First-principles data

When Zr₄GeSi (I422) (biaxial ε∥ = -3%, (100) plane) is calculated with r²SCAN+rVV10, the average volume per atom is 18.8 A^3/atom.